DFT results

At the hybrid DFT (HSE06) level, a neutral tin monovacancy (V<sub>Sn</sub>) in Zr<sub>5</sub>Sn<sub>3</sub>Si in P6<sub>3</sub>/mcm, hexagonal (supercell of 36 atoms) shows an electronic DOS in a window of about ±0.4 eV centered on the Fermi energy of 0.514 states/eV per atom.

According to DFT (PBEsol), a cobalt dopant on a chromium site (Co<sub>Cr</sub>) (site 2 of 2) in Cr<sub>2</sub>WMoC<sub>4</sub> in Pmm2, orthorhombic (sublattice concentration 1/8) has an electronic DOS in a window of about ±0.4 eV centered on the Fermi energy of 0.341 states/eV per atom.